DFT results

LAK on r2SCAN geometries predicts that β-Ga2O3 (C2/m) containing Ta_Ga defects at 9.5×10²⁰ cm⁻³ (2.5% of all Ga sites) (periodic array of neutral dopants, site beside 6 O, at the undoped r2SCAN lattice, site symmetry m, no spin-orbit coupling) (remark: not checked against measurements) has a mean energy of the 2nd-lowest spin-majority Ta d-like level in the CB above the VB edge of 4.91 eV, an onset of the second-lowest majority-spin Ta d-derived conduction-band level above the VBM of 4.83 eV, an upper edge of the second-lowest majority-spin Ta d resonance in the conduction band relative to the VBM of 5.03 eV, a fractional occupancy of the second-lowest Ta d-derived level in the conduction band, majority spin of 0.0 % and a Ta character of the second-lowest majority-spin Ta d resonance in the conduction band of 72 %.